Simulation summary

trigonal ordered CdS0.25Se0.5Te0.25 (P3m1), -0.75% isotropic strain within the (0001) plane by PET-OMat-S (machine-learned potential) -> V/N 30.2 Å^3/atom